DFT results

HSE06 on r²SCAN geometries run on boron nitride, recoiling B atom, hexagonal BN structure, bonded to 3 N, 192-atom cell at 0 K, at r2SCAN+rVV10's lattice, kicked about 3° off [11-20], 33° from pointing at a bonded neighbour, on a line that passes 0.1 Å from the B atom 2.5 Å ahead, one trajectory after a recoil of 81 eV (remark: not checked against measurements) finished: trajectory maximum of E_pot − E_pot(perfect crystal) = 57.21 eV
r²SCAN molecular dynamics run on aluminum antimonide (#216), recoiling Sb atom, 144-atom simulation box at 0 K, one trajectory at recoil energy 17.2 eV, 4 bonded Al neighbours, knock-on along [-0.2 -1 -0.57] at 29° to the direction towards one of them, Al atom 2.3 Å forward along the recoil axis and 1.3 Å off it finished: potential energy relative to the perfect crystal at 75.99 fs = 9.82 eV, potential energy relative to the perfect crystal at 117.63 fs = 12.21 eV, potential energy relative to the perfect crystal at 171.2 fs = 13.79 eV, potential energy relative to the perfect crystal at 258.86 fs = 13.44 eV, potential energy relative to the perfect crystal at 385.47 fs = 10.68 eV, potential energy relative to the perfect crystal at 577.49 fs = 10.10 eV
r²SCAN molecular dynamics run on gallium nitride (#186), recoiling N atom, WZ, 4 bonds to Ga, 192-atom cell, 0 K, knock-on ≈3° off [10-10], 59° from head-on with a bonded atom, impact parameter b = 0.5 Å to Ga 3.7 Å ahead, E_PKA = 20.6 eV, single run finished: potential energy relative to the perfect crystal at 2.67 fs = 1.41 eV, potential energy relative to the perfect crystal at 4.02 fs = 2.67 eV, potential energy relative to the perfect crystal at 5.39 fs = 3.95 eV, potential energy relative to the perfect crystal at 8.28 fs = 6.26 eV, potential energy relative to the perfect crystal at 11.4 fs = 8.97 eV, potential energy relative to the perfect crystal at 17.7 fs = 12.79 eV
r²SCAN molecular dynamics run on tungsten disulfide, recoiling S atom, 2H polytype, bonded to 3 W, 150-atom supercell at 0 K, r2SCAN+rVV10 lattice, recoil along [0.7 0.3 -1 0.48], 31° off a bond direction, passing 0.8 Å from the S atom 4.4 Å ahead, single trajectory at 56.3 eV recoil finished: potential energy relative to the perfect crystal at 442.96 fs = 28.12 eV, potential energy relative to the perfect crystal at 663.37 fs = 23.34 eV, potential energy relative to the perfect crystal at 996.73 fs = 17.82 eV